Calculated properties

Calculations on Cs₄Ca₄SbPAs₂ (I4mm) with SOGGA11-X (remark: doubtful: it includes the strain energy of another functional's geometry) yield a formation energy referenced to the P4mm phases of Cs₂Ca₂PAs and Cs₂Ca₂SbAs of 1.629 meV per atom.